At the HSE06 on r2SCAN geometries level, an In atom (bonded to 5 O and 1 H; to 6 O without the defect; 1.84 Å from the defect) at an O vacancy holding one H (charge -1; as H on metal; the missing O was bonded to 2 In and 1 Ga; nearest metals Ga at 1.6 Å, In at 1.9 Å, In at 2.4 Å, In at 3.1 Å and Ga at 3.1 Å) in non-crystalline In-Ga oxide of metal composition In:Ga = 2:1 (remark: such values missed their lab check, which had only other elements; a learned potential made the glass; metals trap two of the electrons, and in HSE06 such forms are almost never as stable as charge +1) shows a ¹¹⁵In C_Q of 244 MHz.
At the LAK on r2SCAN geometries level, an In atom (bonded to 6 O; 2.67 Å from the defect) at interstitial H (charge +1; as a hydroxyl; nearest metals Zn at 2.4 Å, In at 2.6 Å, In at 2.7 Å, In at 2.7 Å and Zn at 3.0 Å) in amorphous In-Zn oxide (In:Zn = 2:1) (remark: such values missed their lab check, which had only other elements; a learned potential made the glass; includes a lasting rearrangement of the glass) shows a ¹¹⁵In C_Q of -130 MHz.
At the HSE06 on r2SCAN geometries level, an In atom (bonded to 6 O; 2.78 Å from the defect) at interstitial H (charge -1; as a hydroxyl; nearest metals In at 2.6 Å, In at 2.7 Å, In at 2.8 Å, In at 3.5 Å and In at 3.6 Å) in amorphous In2O3 (a-In2O3) (remark: such values missed their lab check, which had only other elements; a learned potential made the glass; the structure isn't a minimum in HSE06; it may ionize in a larger cell; metals trap two of the electrons, and in HSE06 such forms are almost never as stable as charge +1; includes a lasting rearrangement of the glass) shows a ¹¹⁵In C_Q of 265 MHz.
At the HSE06 on r2SCAN geometries level, an In atom (bonded to 5 O; 3.96 Å from the defect) at an O vacancy with one H 4.2 Å away (charge -1; as H on metal; the missing O was bonded to 2 In and 2 Zn; the metals nearest to the vacant site are In at 1.6 Å, Zn at 2.0 Å, Zn at 2.5 Å, In at 3.1 Å and Zn at 3.3 Å) in non-crystalline In-Zn oxide of metal composition In:Zn = 1:2 (remark: such values missed their lab check, which had only other elements; a learned potential made the glass; it may ionize in a larger cell; metals trap two of the electrons, and in HSE06 such forms are almost never as stable as charge +1) shows a ¹¹⁵In C_Q of -246 MHz.
At the HSE06 on r2SCAN geometries level, an In atom (bonded to 5 O; 3.09 Å from the defect) at interstitial H (charge +1; as a hydroxyl; nearest metals In at 2.6 Å, In at 2.7 Å, In at 2.7 Å, In at 3.0 Å and In at 3.1 Å) in amorphous multicomponent oxide with In, Ga and Zn cations in a mole ratio of 4:1:1 (remark: such values missed their lab check, which had only other elements; a learned potential made the glass) shows a ¹¹⁵In C_Q of 370 MHz.
According to HSE06 on r2SCAN geometries, an In atom (bonded to 4 O at 2.04 to 2.17 Å) in non-crystalline In-Zn oxide of metal composition In:Zn = 5:1 (no defects, quench #4) (remark: such values missed their lab check, which had only other elements; a learned potential made the glass) has a ¹¹⁵In C_Q of -328 MHz.
At the r²SCAN level, an In atom (bonded to 5 O at 2.04 to 2.48 Å) in amorphous multicomponent oxide with In, Ga and Zn cations in a mole ratio of 3:1:1 (no defects, quench #6) (remark: such values missed their lab check, which had only other elements; a learned potential made the glass) shows a ¹¹⁵In C_Q of -353 MHz and an electric field gradient asymmetry parameter of 0.86.
At the HSE06 on r2SCAN geometries level, an In atom (bonded to 5 O; 2.44 Å from the defect) at an O vacancy with one H 3.7 Å away (charge -1; as H on metal; the missing O was bonded to 1 In and 2 Ga; the metals nearest to the vacant site are In at 1.5 Å, In at 2.0 Å, In at 2.4 Å, In at 3.3 Å and Ga at 3.3 Å) in non-crystalline In-Ga oxide of metal composition In:Ga = 1:1 (remark: such values missed their lab check, which had only other elements; a learned potential made the glass; it may ionize in a larger cell; metals trap two of the electrons, and in HSE06 such forms are almost never as stable as charge +1) shows a ¹¹⁵In C_Q of 384 MHz.
According to LAK on r2SCAN geometries, an In atom (bonded to 6 O; 3.24 Å from the defect) at interstitial H (charge +1; as a hydroxyl; nearest metals Zn at 2.5 Å, Zn at 2.5 Å, Zn at 2.6 Å, In at 2.7 Å and In at 3.2 Å) in amorphous multicomponent oxide with In, Ga and Zn cations in a mole ratio of 2:1:3 (remark: such values missed their lab check, which had only other elements; a learned potential made the glass; includes a lasting rearrangement of the glass) has a ¹¹⁵In C_Q of 194 MHz.
At the LAK on r2SCAN geometries level, an In atom (neighbours O at 2.12, 2.17, 2.18, 2.21 and 2.39 Å; H at 1.82 Å; nearest metal Ga at 3.15 Å; 1.82 Å from the defect) at an O vacancy with one H 2.6 Å away (charge -1; as H on metal; the missing O was bonded to 3 In; the metals nearest to the vacant site are In at 1.9 Å, In at 2.2 Å, In at 2.3 Å, In at 2.9 Å and Zn at 3.2 Å) in amorphous multicomponent oxide with In, Ga and Zn cations in a mole ratio of 10:1:1 (remark: such values missed their lab check, which had only other elements; a learned potential made the glass; it may ionize in a larger cell; metals trap two of the electrons, and in HSE06 such forms are almost never as stable as charge +1) shows a ¹¹⁵In C_Q of -173 MHz and an electric field gradient asymmetry parameter of 0.86.
According to r²SCAN, an In atom (bonded to 4 O; 3.90 Å from the defect) at an O vacancy holding two H (charge 0; as two H on metals; the missing O was bonded to 3 In; nearest metals In at 1.9 Å, In at 2.3 Å, In at 2.4 Å, Zn at 3.2 Å and Zn at 3.3 Å) in non-crystalline In-Zn oxide of metal composition In:Zn = 1:1 (remark: such values missed their lab check, which had only other elements; a learned potential made the glass; includes a lasting rearrangement of the glass) has a ¹¹⁵In C_Q of -307 MHz and an electric field gradient asymmetry parameter of 0.76.
At the LAK on r2SCAN geometries level, an In atom (bonded to 4 O; to 5 O without the defect; 2.44 Å from the defect) at an O vacancy (charge +2; the missing O was bonded to 2 In and 1 Ga; nearest metals Ga at 2.4 Å, In at 2.4 Å, In at 2.4 Å, Zn at 3.0 Å and In at 3.6 Å) in amorphous multicomponent oxide with In, Ga and Zn cations in a mole ratio of 1:2:1 (remark: such values missed their lab check, which had only other elements; a learned potential made the glass) shows a ¹¹⁵In C_Q of -304 MHz.
According to LAK on r2SCAN geometries, an In atom (bonded to 6 O; 3.68 Å from the defect) at an O vacancy (charge 0; the missing O was bonded to 2 In and 1 Ga; nearest metals In at 1.6 Å, Ga at 1.6 Å, In at 2.3 Å, In at 3.2 Å and Ga at 3.5 Å) in non-crystalline In-Ga oxide of metal composition In:Ga = 3:1 (remark: such values missed their lab check, which had only other elements; a learned potential made the glass) has a ¹¹⁵In C_Q of -360 MHz.
According to HSE06 on r2SCAN geometries, an In atom (with a share of the trapped electrons; neighbours O at 2.13, 2.14, 2.22 and 2.25 Å; H at 2.33 Å; nearest metal Ga at 2.62 Å; 1.63 Å from the defect) at an O vacancy holding one H (charge -1; as H on metal; the missing O was bonded to 2 In and 1 Ga; nearest metals In at 1.6 Å, Ga at 1.8 Å, In at 2.5 Å, Ga at 3.1 Å and Ga at 3.3 Å) in non-crystalline In-Ga oxide of metal composition In:Ga = 1:2 (remark: such values missed their lab check, which had only other elements; a learned potential made the glass; metals trap two of the electrons, and in HSE06 such forms are almost never as stable as charge +1) has a ¹¹⁵In C_Q of -232 MHz and an electric field gradient asymmetry parameter of 0.37.
According to HSE06 on r2SCAN geometries, an In atom (bonded to 6 O; 3.53 Å from the defect) at an O vacancy with one H 2.8 Å away (charge -1; as H on metal; the missing O was bonded to 4 In; the metals nearest to the vacant site are In at 1.7 Å, In at 2.0 Å, In at 2.2 Å, In at 2.4 Å and Ga at 3.4 Å) in amorphous multicomponent oxide with In, Ga and Zn cations in a mole ratio of 3:2:1 (remark: such values missed their lab check, which had only other elements; a learned potential made the glass; it may ionize in a larger cell; metals trap two of the electrons, and in HSE06 such forms are almost never as stable as charge +1; the sign means little, as η is near 1) has a ¹¹⁵In C_Q of 162 MHz.